triclinic HfSnSe2S2 in No. 1
functional: TPSS
remark: doubtful: it includes the strain energy of another functional's geometry
mixing enthalpy with respect to Pc HfSnS4 and Pc HfSnSe4: 15.02 meV/atom